First-principles data

Crystal, Symmetry, Method, Remark, Formation energy [eV/atom]
Hf2Au, I4/mmm, PW91, doubtful: it includes the strain energy of another functional's geometry, -0.44